{"compound": "gas-phase silylation Ti(CH3)2Cp2 + SiH4 → Ti(SiH3)(CH3)Cp2 + CH4", "method": "ωB97X-D3(BJ)", "Ti-Si distance (new bond in the first product) [Å]": 2.49, "Ti-Si Mayer bond order (new bond in the first product)": 0.83, "Hirshfeld charge on the Ti in the first product [e]": 0.23, "H-C distance (new bond in the second product) [Å]": 1.10, "H-C Mayer bond order (new bond in the second product)": 1.00}